r2SCAN run on orthorhombic CdTe (001) [No. 61], film 8.0 angstroms in thickness finished: γ_surf = 0.26 J/m2
SevenNet-0 (machine-learned potential) run on tetragonal RuRh3 (110) [No. 123], film 5.7 angstroms in thickness finished: γ_surf = 2.12 J/m2
N12 run on orthorhombic Mg5ZnGa6 (001) [No. 71], film 6.3 angstroms in thickness (remark: doubtful: it includes the strain energy of another functional's geometry) finished: γ_surf = 0.88 J/m2
r²SCAN+SOC run on orthorhombic LaYIrGa (010) [No. 38], film 8.3 angstroms in thickness finished: γ_surf = 0.96 J/m2
PBEsol run on cubic La2NiGa6 (110) [No. 225], film 9.4 angstroms in thickness finished: γ_surf = 1.19 J/m2
HSE06 run on ZrTe2 [C2/m], (110) surface, 10.7 Å film (remark: doubtful: it includes the strain energy of another functional's geometry) finished: γ_surf = 0.59 J/m2
PBEsol run on hexagonal LaInAl (11-20) [No. 187], film 4.8 angstroms in thickness finished: γ_surf = 1.16 J/m2
SevenNet-l3i5 (machine-learned potential) run on orthorhombic Mg2TaN3 (100) [No. 36], film 15.2 angstroms in thickness finished: γ_surf = 1.13 J/m2
HSE03 run on hexagonal Mg3Zr4 (0001) [No. 176], film 12.4 angstroms in thickness (remark: doubtful: it includes the strain energy of another functional's geometry) finished: γ_surf = 1.32 J/m2
r2SCAN run on monoclinic Sr3Au2Sn2 (001) [No. 12], film 22.7 angstroms in thickness finished: γ_surf = 0.72 J/m2
PET-OMAD-S (machine-learned potential) run on fluorite-type PtSn2 (311) [No. 225], film 7.8 angstroms in thickness finished: γ_surf = 0.87 J/m2
r2SCAN run on MnRhCoZn [F-43m], (110) surface, 4.1 Å film finished: γ_surf = 1.62 J/m2
PBEsol run on zircon-type GdCrO4 (110), film 10.1 angstroms in thickness finished: γ_surf = 0.70 J/m2
HSE06 run on tetragonal Pt3Zn2 (110) [No. 123], film 7.9 angstroms in thickness (remark: doubtful: it includes the strain energy of another functional's geometry) finished: γ_surf = 1.72 J/m2
optB88-vdW run on cubic ZrAuIn (110) [No. 216], film 20.4 angstroms in thickness (remark: doubtful: it includes the strain energy of another functional's geometry) finished: γ_surf = 1.80 J/m2
PET-OMat-S (machine-learned potential) run on tetragonal Hf2MnIn (110) [No. 123], film 4.4 angstroms in thickness finished: γ_surf = 1.41 J/m2
vdW-DF2 run on monoclinic AuAg6Zn2 (001) [No. 12], film 9.5 angstroms in thickness (remark: doubtful: it includes the strain energy of another functional's geometry) finished: γ_surf = 0.52 J/m2
LDA run on RuPdGa2 [P4/mmm], (110) surface, 8.6 Å film (remark: doubtful: it includes the strain energy of another functional's geometry) finished: γ_surf = 1.73 J/m2
MACE-MPA-0+D3(BJ) (machine-learned potential) run on BaPdO3 [C2/m], (100) surface, 14.6 Å film finished: γ_surf = 0.67 J/m2
r2SCAN run on Ru4IrNiAl4 [P4mm], (110) surface, 6.2 Å film finished: γ_surf = 2.38 J/m2
LDA+SOC run on tetragonal NpAsTe (100) [No. 129], film 4.1 angstroms in thickness (remark: doubtful: it includes the strain energy of another functional's geometry) finished: γ_surf = 0.95 J/m2
LDA run on tetragonal RbLiSe (100) [No. 129], film 20.5 angstroms in thickness (remark: doubtful: it includes the strain energy of another functional's geometry) finished: γ_surf = 0.45 J/m2
r²SCAN+D3(BJ) run on monoclinic Y2RhSn (100) [No. 11], film 5.8 angstroms in thickness finished: γ_surf = 1.27 J/m2
r2SCAN run on monoclinic Ba3Ga2 (110) [No. 15], film 18.4 angstroms in thickness finished: γ_surf = 0.41 J/m2
PBEsol+U run on orthorhombic FeAsO4 (100) [No. 31], film 5.8 angstroms in thickness (remark: not the ground state; doubtful: it includes the strain energy of another functional's geometry) finished: γ_surf = 0.75 J/m2
LDA run on tetragonal W2RuPt (100) [No. 139], film 3.9 angstroms in thickness (remark: doubtful: it includes the strain energy of another functional's geometry) finished: γ_surf = 3.59 J/m2
r2SCAN run on orthorhombic SrCaMgP2 (110) [No. 36], film 8.2 angstroms in thickness finished: γ_surf = 1.13 J/m2
LDA run on monoclinic Ba2SbSnP (100) [No. 11], film 7.4 angstroms in thickness finished: γ_surf = 0.42 J/m2
PBEsol run on trigonal WCr3Al2C2 (11-20) [No. 156], film 5.7 angstroms in thickness finished: γ_surf = 2.89 J/m2
PBEsol run on hexagonal RhAl3 (0001) [No. 194], film 15.5 angstroms in thickness finished: γ_surf = 1.58 J/m2
HSE06 run on HfTi2Si2 [P4/mbm], (100) surface, 6.9 Å film (remark: doubtful: it includes the strain energy of another functional's geometry) finished: γ_surf = 2.58 J/m2
PBEsol run on Sn2Ge3C [P3m1], (11-20) surface, 3.9 Å film finished: γ_surf = 0.64 J/m2